At the r²SCAN level, interstitial Ne in Mo3C2 (space group R-3c) shows a lattice volume expansion due to a single neon interstitial of 9.7 Å³ and a change in total cell magnetisation on addition of one neon atom of 0.00 Bohr magnetons.

At the r²SCAN level, the Neᵢ defect in WCo₇ intermetallic (space group No. 187) shows a lattice volume expansion due to a single neon interstitial of 25.1 Å³ and a change in total cell magnetisation on addition of one neon atom of 6.86 Bohr magnetons.

According to r²SCAN, the Neᵢ defect in CaAu₃Ga₃ intermetallic (space group No. 11) has a lattice volume expansion due to a single neon interstitial of 29.8 Å³ and a change in total cell magnetisation on addition of one neon atom of 0.00 Bohr magnetons.